DFT results

GGA-PBEsol run on Si₂Ge₃C (space group #44), sheared by +0.75% between the [010] and [100] axes finished: D(E) averaged from about 0.2 eV below to about 0.2 eV above EF = 0.050 states/eV per atom, strain energy per atom = 0.154 meV per atom, σ_shear = 0.370 GPa
LAK run on TiMoCu (space group #129), -1.5% biaxial strain parallel to (100) finished: D(E) averaged from about 0.2 eV below to about 0.2 eV above EF = 0.462 states/eV per atom
WC run on Nb₄InGaC₂ (space group #187) finished: D(E) averaged from about 0.2 eV below to about 0.2 eV above EF = 0.452 states/eV per atom
SCAN run on LaTiSiGe₂ (space group #119) finished: D(E) averaged from about 0.2 eV below to about 0.2 eV above EF = 0.603 states/eV per atom
MS2 run on ScHf3Zr2 (space group P-62m) finished: D(E) averaged from about 0.2 eV below to about 0.2 eV above EF = 0.647 states/eV per atom
r2SCAN+SOC run on Ca₂NiPt₃ (space group #166) finished: D(E) averaged from about 0.2 eV below to about 0.2 eV above EF = 0.729 states/eV per atom
r2SCAN+SOC run on ordered Ba₀.₅Sr₀.₅ (space group #194) finished: D(E) averaged from about 0.2 eV below to about 0.2 eV above EF = 1.319 states/eV per atom
MS2 run on La₂NiP₂ (space group #139), +3% biaxial strain parallel to (100) finished: D(E) averaged from about 0.2 eV below to about 0.2 eV above EF = 0.268 states/eV per atom
OFR2 run on NbSe (space group #187) finished: D(E) averaged from about 0.2 eV below to about 0.2 eV above EF = 0.676 states/eV per atom, mean carrier speed at the Fermi energy = 4.973 10⁵ m/s
GGA-PBEsol run on AlTiPt6 (space group P4/mmm), on the lattice of MgTiPt6 finished: D(E) averaged from about 0.2 eV below to about 0.2 eV above EF = 0.505 states/eV per atom
OFR2 run on BaYPt₂ (space group #123), fixed CaYPt₂ cell finished: D(E) averaged from about 0.2 eV below to about 0.2 eV above EF = 0.377 states/eV per atom, mean carrier speed at the Fermi energy = 6.618 10⁵ m/s
mBEEF run on Mg₃Rh₄Al (space group #123) finished: D(E) averaged from about 0.2 eV below to about 0.2 eV above EF = 0.368 states/eV per atom